4H-SiC, interstitial Ru atom, 4H polytype, charge +1, spin 1/2, about Cs symmetry, nucleus: Ru with 6 Si at 2.14 to 2.63 Å and 6 C at 2.19 to 2.35 Å, part of the defect and with the most spin; r²SCAN on HSE06 geometries (remark: transition-metal guests' couplings missed their lab check; the orbital term is left out, and may be large); isotropic ¹⁰¹Ru hyperfine coupling a: 69.3 MHz; axial ¹⁰¹Ru hyperfine coupling b (A∥ = a + 2b): -22.5 MHz